Simulation summary

Task: estimate the harmonic transition-state theory on r²SCAN+rVV10//rev-vdW-DF2 result for *SiHF → *SiF + *H on the Ni/Si-terminated NiSi(111) facet (remark: the same calculation in rev-vdW-DF2 missed its lab check on barriers; the surface itself rearranges).
Answer: decadic logarithm of the forward rate coefficient in s⁻¹ at 200 °C 10.0, decadic logarithm of the forward rate coefficient in s⁻¹ at 300 °C 10.5, decadic logarithm of the forward rate coefficient in s⁻¹ at 400 °C 10.8 and log₁₀(k_−1/s⁻¹), reverse step, per site with θ = 1 for each reacting adsorbate, T = 300 °C 2.0

Q: What does harmonic transition-state theory on optB88-vdW//rev-vdW-DF2 give for the reaction of adsorbed cyclo[CCH(O)CHCHCHCH$_{2}$] with adsorbed O to adsorbed cyclo[CCH(O)CHCHCHCH] and OH on Rh(211) (remark: the same calculation in rev-vdW-DF2 missed its lab check on barriers)?
A: The base-10 logarithm of the per-site forward rate constant in s⁻¹ at 200 °C and unit coverages is -0.9, the base-10 logarithm of the per-site forward rate constant in s⁻¹ at 300 °C and unit coverages is 1.5, the base-10 logarithm of the per-site forward rate constant in s⁻¹ at 400 °C and unit coverages is 3.2 and the log₁₀(k_−1/s⁻¹), reverse step, per site with θ = 1 for each reacting adsorbate, T = 300 °C is -2.3.